formula & system & theory & remark & transition-state destabilization relative to the clean surface, both energies referenced to the gas (positive = less stable) [eV] \\
\hline
the reaction Ru(tmm)(CO)3* + O* → Ru(CH2C(CH)CH2)(CO)3* + OH* on Ru(0001) precovered with 10.1 O per nm² & 1.59 nm² cell, tmm: trimethylenemethane & r2SCAN+rVV10//rev-vdW-DF2 & the same calculation in rev-vdW-DF2 missed its lab check on clean surfaces' barriers; the clean surface's cell may differ in width & 2.81 \\